Calculations on the Li(Cu) defect in CuSiO3 in Pmma (1-in-8 replacement) with LDA+U (remark: not the ground state) yield a net magnetic moment of the simulation cell (spin only) of 6 μB and a maximum site-projected spin moment of 0.677 μB.
Calculations on the Au(Zn) defect in ZnN6 in C2 (with 25% gold) with PBEsol+SOC yield a net magnetic moment of the simulation cell (spin only) of 0.980 μB, a maximum site-projected spin moment of 0.362 μB and a magnitude of the largest atomic orbital magnetic moment of 0.135 μB.
With r²SCAN, we obtain for a neutral Li vacancy in Li2FeBr4 in Cmmm (28-atom cell) a net magnetic moment of the simulation cell (spin only) of 17 μB and a maximum site-projected spin moment of 3.738 μB.
Calculations on Fe substituting for Sn in Sn2TiO4 in P42/mbc (1 in 8) with GGA-PBEsol yield a net magnetic moment of the simulation cell (spin only) of 4 μB and a maximum site-projected spin moment of 3.148 μB.
With r²SCAN, we obtain for the In(Be) defect in ordered BeZnS0.5Te1.5 in P-4m2 (1-in-8 replacement) (remark: doubtful) a net magnetic moment of the simulation cell (spin only) of 0.112 μB and a maximum site-projected spin moment of 0.030 μB.
With N12, we obtain for Cr substituting for Cu in chalcopyrite CuGaTe2 in I-42d (1 in 10) a net magnetic moment of the simulation cell (spin only) of 4.952 μB and a maximum site-projected spin moment of 3.809 μB.
Calculations on F substituting for O in RaBiO2I in C2/c (1 in 12) with r²SCAN yield a net magnetic moment of the simulation cell (spin only) of 1 μB and a maximum site-projected spin moment of 0.138 μB.
With r2SCAN+D3(BJ), we obtain for the Nb(V) defect in CaV2O5 in Pmmn (with 12.5% niobium) (remark: not the ground state) a net magnetic moment of the simulation cell (spin only) of 8 μB and a maximum site-projected spin moment of 0.987 μB.
Calculations on a neutral N vacancy (next to 3 In, 2 Sc and 1 Y) in YScIn2N4 in P2/m (32-atom cell) with GGA-PBEsol (remark: doubtful) yield a net magnetic moment of the simulation cell (spin only) of 0.396 μB and a maximum site-projected spin moment of 0.034 μB.
With r2SCAN+rVV10, we obtain for the Si(O) defect (next to 2 Mo and 2 Ni) in Ni2Mo3O8 in P63mc (1-in-16 replacement) a net magnetic moment of the simulation cell (spin only) of 8 μB and a maximum site-projected spin moment of 1.681 μB.
With r²SCAN, we obtain for the F(i)[0] defect in ordered Sn0.5Si0.5O2 in Cmmm (24-atom simulation cell) a net magnetic moment of the simulation cell (spin only) of 1 μB and a maximum site-projected spin moment of 0.666 μB.
With GGA-PBEsol, we obtain for Bi substituting for Se in Hg3Se2Cl2 in I213 (1 in 8) a net magnetic moment of the simulation cell (spin only) of 0.997 μB and a maximum site-projected spin moment of 0.185 μB.
With GGA-PBEsol, we obtain for the Lu(Ti) defect in anatase TiO2 (1-in-10 replacement) a net magnetic moment of the simulation cell (spin only) of 0.994 μB and a maximum site-projected spin moment of 0.102 μB.
Calculations on the V(Sc)[0] defect (site 3 of 4) in Y3Sc4InN8 in R3m (48-atom simulation cell) with r2SCAN+D3(BJ) (remark: doubtful: the moment doesn't fit the electron count, so bands are partly filled on this k-mesh) yield a net magnetic moment of the simulation cell (spin only) of 2.125 μB and a maximum site-projected spin moment of 0.373 μB.
Calculations on the V(P)[0] defect (next to 1 Ga and 3 In) in In5GaP6 in C222 (24-atom simulation cell) with DD-r2SCANH (remark: doubtful) yield a net magnetic moment of the simulation cell (spin only) of 0.000 μB and a maximum site-projected spin moment of 0.000 μB.
Calculations on the Fe(Zn) defect in wurtzite ZnSe (with 12.5% iron) with LDA yield a net magnetic moment of the simulation cell (spin only) of 4 μB and a maximum site-projected spin moment of 3.340 μB.
With r²SCAN, we obtain for Sb substituting for Cd in CdCr2S4 in I41/amd (1 in 4) a net magnetic moment of the simulation cell (spin only) of 25 μB and a maximum site-projected spin moment of 3.189 μB.
Calculations on the V(Ga)[0] defect in ordered Al0.75Ga0.25Sb0.75As0.25 in R3m (32-atom simulation cell) with HSE (remark: doubtful) yield a net magnetic moment of the simulation cell (spin only) of 3 μB and a maximum site-projected spin moment of 0.270 μB.
Calculations on a neutral Ba vacancy (site 2 of 2) in Ba3Hf2ZrO9 in P-3m1 (45-atom cell) with r2SCAN+D3(BJ)-ATM yield a net magnetic moment of the simulation cell (spin only) of 2 μB and a maximum site-projected spin moment of 0.113 μB.
With r²SCAN, we obtain for the Hf(Y) defect (8-fold site) in Y3TaO7 in Cmcm (1-in-12 replacement) a net magnetic moment of the simulation cell (spin only) of 1 μB and a maximum site-projected spin moment of 0.364 μB.
Calculations on Te substituting for N in 3R β-CuCNS in R3m (1 in 13) with r2SCAN+rVV10 yield a net magnetic moment of the simulation cell (spin only) of 1 μB and a maximum site-projected spin moment of 0.384 μB.
With r2SCAN+D3(BJ), we obtain for the W(Si) defect in MgCu2SiSe4 in Pmn21 (with 25% tungsten) a net magnetic moment of the simulation cell (spin only) of 2 μB and a maximum site-projected spin moment of 1.233 μB.
Calculations on the Sb(Mn) defect (site 2 of 2) in MnBi2S4 in P-1 (1-in-4 replacement) with r²SCAN (remark: not the ground state; doubtful: the moment doesn't fit the electron count, so bands are partly filled on this k-mesh) yield a net magnetic moment of the simulation cell (spin only) of 14.92 μB and a maximum site-projected spin moment of 4.475 μB.
With HISS, we obtain for the Pb(Te)[0] defect in ordered PbSe0.5Te0.5 in Pmmn (32-atom simulation cell) (remark: doubtful) a net magnetic moment of the simulation cell (spin only) of 2 μB and a maximum site-projected spin moment of 0.579 μB.
Calculations on a neutral Hf vacancy (site 2 of 3) in Hf3TiVN5 in R3m (40-atom cell) with r²SCAN (remark: doubtful) yield a net magnetic moment of the simulation cell (spin only) of 7.17 μB.
Calculations on the Ge(As) defect (site 4 of 7) in ordered In0.75Al0.25As0.875Sb0.125 in P3m1 (with 3.57% germanium) with GGA-PBEsol (remark: doubtful) yield a net magnetic moment of the simulation cell (spin only) of 0.133 μB and a maximum site-projected spin moment of 0.009 μB.
With r²SCAN, we obtain for Si substituting for N (6-fold site) in Mg3BN3 in P4/mmm (1 in 24) (remark: doubtful: the moment doesn't fit the electron count, so bands are partly filled on this k-mesh) a net magnetic moment of the simulation cell (spin only) of 1.222 μB and a maximum site-projected spin moment of 0.333 μB.
Calculations on a neutral Ti-on-V antisite in a sheet of TiV2Se6 (27-atom cell) with GGA-PBEsol (remark: doubtful) yield a net magnetic moment of the simulation cell (spin only) of 3.344 μB.
With HSE, we obtain for a neutral I interstitial in Sc7NiI12 in R-3 (40-atom cell) a net magnetic moment of the simulation cell (spin only) of 1 μB and a maximum site-projected spin moment of 0.644 μB.
Calculations on the As(C) defect (site 2 of 2) in AgC2N3 in Pnma (1-in-16 replacement) with PBEsol+SOC yield a net magnetic moment of the simulation cell (spin only) of 1.002 μB, a maximum site-projected spin moment of 0.360 μB and a magnitude of the largest atomic orbital magnetic moment of 0.034 μB.
With MGGAC, we obtain for a neutral Sb vacancy (site 2 of 2) in B4PAsSb2 in R3m (32-atom cell) a net magnetic moment of the simulation cell (spin only) of 1.002 μB and a maximum site-projected spin moment of 0.335 μB.
With r2SCAN+SOC, we obtain for Re substituting for Ge in GeS2 in P42/nmc (1 in 8) (remark: doubtful: the moment doesn't fit the electron count, so bands are partly filled on this k-mesh) a net magnetic moment of the simulation cell (spin only) of 0.838 μB, a maximum site-projected spin moment of 0.528 μB and a magnitude of the largest atomic orbital magnetic moment of 0.219 μB.